Simulation summary

r2SCAN+rVV10 gives KSbS2 in C2/c a ΔE_f of -0.87 eV atom⁻¹. r2SCAN+rVV10 gives Li3InCl6 (lithium indium chloride) in Fmmm a ΔE_f of -1.85 eV atom⁻¹. DFT (r2SCAN) predicts that ZrCoOsGa in F-43m has a ΔE_f of -0.33 eV atom⁻¹. DFT (r2SCAN) predicts that Cu2CdZrTe4 (copper cadmium zirconium telluride) in P-42m has a ΔE_f of -0.56 eV atom⁻¹. DFT (r2SCAN) predicts that quadruple perovskite YCu3Fe4O12 in Im-3 has a ΔE_f of -1.58 eV atom⁻¹. r2SCAN+rVV10 predicts that PdO2 (palladium oxide) in P-3m1 has a ΔE_f of -0.47 eV atom⁻¹. DFT (r2SCAN) predicts that Sc2W3O12 (scandium tungsten oxide) in P622 has a ΔE_f of -2.67 eV atom⁻¹. Experimentally, Sc2W3O12 (Pbcn) has a formation enthalpy of -4657 kJ/mol, or -2.839 eV/atom. DFT (r2SCAN) gives PaRu2In intermetallic in Fm-3m a ΔE_f of -0.43 eV atom⁻¹.